MoVS4 [P-6m2], +3% biaxial strain in the (0001) plane by r2SCAN+rVV10 => N(E) within ~0.2 eV of E$_{F}$ 0.131 states/eV per atom, spin polarisation near the Fermi level -4.73 %, maximum local spin moment 1.111 μB
TiCoSi [#189], +1.5% strain applied along the [0001] axis by DFT-LDA => N(E) within ~0.2 eV of E$_{F}$ 0.694 states/eV per atom
CuO [#131] by DFT (PBE) => N(E) within ~0.2 eV of E$_{F}$ 0.547 states/eV per atom, average Fermi velocity 3.039 10⁵ m/s
bcc In by DFT (PBE) (remark: doubtful: the k-mesh, or the interpolation on it, may be too coarse) => N(E) within ~0.2 eV of E$_{F}$ 0.474 states/eV per atom, average Fermi velocity 14.34 10⁵ m/s
Cu$_{2}$CdPbS$_{4}$ [#99] by r2SCAN+rVV10 => N(E) within ~0.2 eV of E$_{F}$ 0.417 states/eV per atom
AuAg$_{3}$ [#65], sheared by +3.6% between the [010] and [100] axes by AM05 => N(E) within ~0.2 eV of E$_{F}$ 0.282 states/eV per atom, E(ε) − E(0) 2.871 meV/atom, shear stress component 1.628 GPa
IrFe3 [Cmmm], at 4 GPa by vdW-DF-cx => N(E) within ~0.2 eV of E$_{F}$ 0.956 states/eV per atom, average Fermi velocity 3.158 10⁵ m/s, spin polarisation near the Fermi level -7.47 %, maximum local spin moment 2.670 μB
TiC [#186] by DFT-LDA (remark: doubtful) => N(E) within ~0.2 eV of E$_{F}$ 0.127 states/eV per atom
Nb$_{3}$Cu [#221], cell parameters taken from Zr$_{3}$Cu by r2SCAN meta-GGA => N(E) within ~0.2 eV of E$_{F}$ 1.539 states/eV per atom, average Fermi velocity 3.028 10⁵ m/s
CrTe$_{2}$, isolated sheet by DFT (PBEsol) => N(E) within ~0.2 eV of E$_{F}$ 0.628 states/eV per atom, spin polarisation near the Fermi level 70.34 %, maximum local spin moment 2.487 μB
Mg3CuO4 [Pm-3m], -0.5% biaxial strain in the (001) plane by DFT (PBEsol) => N(E) within ~0.2 eV of E$_{F}$ 0.170 states/eV per atom, E(ε) − E(0) 0.599 meV/atom, direction-averaged in-plane stress σ$_{ip}$ (positive for tension) -1.663 GPa
MgCdCu$_{2}$O$_{4}$ [#6], sheared by +1.2% between the [010] and [100] axes by DFT (PBE) => N(E) within ~0.2 eV of E$_{F}$ 0.601 states/eV per atom, spin polarisation near the Fermi level -18.51 %, maximum local spin moment 0.509 μB
ZrNbC2 [R-3m] by DFT (PBE) => N(E) within ~0.2 eV of E$_{F}$ 0.314 states/eV per atom, average Fermi velocity 6.344 10⁵ m/s
Pt$_{2}$ZnAg [#123], ε$_{biax}$ = -3% in the (001) plane by rSCAN (remark: doubtful) => N(E) within ~0.2 eV of E$_{F}$ 0.465 states/eV per atom, average Fermi velocity 5.693 10⁵ m/s
Fe$_{3}$Co$_{2}$Ni [#123] by SCAN => N(E) within ~0.2 eV of E$_{F}$ 0.850 states/eV per atom, spin polarisation near the Fermi level -66.67 %, maximum local spin moment 3.043 μB
BaAg2Ga [R-3m], +0.5% biaxial strain in the (0001) plane by DFT (PBEsol) => N(E) within ~0.2 eV of E$_{F}$ 0.558 states/eV per atom, E(ε) − E(0) 0.453 meV/atom, direction-averaged in-plane stress σ$_{ip}$ (positive for tension) 0.589 GPa
PdNi$_{3}$Si$_{4}$ [#6], +1% strain applied along the [100] axis by DFT (PBE) => N(E) within ~0.2 eV of E$_{F}$ 0.317 states/eV per atom, E(ε) − E(0) 0.766 meV/atom, uniaxial tensile stress (negative in compression) 1.995 GPa
hcp Cu by DFT (PBE) => N(E) within ~0.2 eV of E$_{F}$ 0.326 states/eV per atom, average Fermi velocity 9.957 10⁵ m/s
V [#229], at 20 gigapascals by revPBE => N(E) within ~0.2 eV of E$_{F}$ 1.648 states/eV per atom, average Fermi velocity 4.216 10⁵ m/s, ħω_p (directional average) 8.667 eV, (ρλ)_avg over directions 3.276 10⁻¹⁶ Ω m² [experiment: V (Im-3m) at ambient pressure: plasma energy 5.2 eV]
AgZnN [#194] by DFT (PBEsol) => N(E) within ~0.2 eV of E$_{F}$ 0.119 states/eV per atom
PtPd5Si3 [Amm2] by LDA (VWN) => N(E) within ~0.2 eV of E$_{F}$ 0.209 states/eV per atom
TaRhCu$_{2}$ [#123] by DFT (PBE) => N(E) within ~0.2 eV of E$_{F}$ 1.020 states/eV per atom, average Fermi velocity 2.907 10⁵ m/s
PtCo$_{2}$NiSi$_{4}$ [#6] by DFT (PBE) => N(E) within ~0.2 eV of E$_{F}$ 0.271 states/eV per atom
VSe$_{2}$ [#58] by DFT (PBE) => N(E) within ~0.2 eV of E$_{F}$ 0.428 states/eV per atom, spin polarisation near the Fermi level 58.50 %, maximum local spin moment 1.280 μB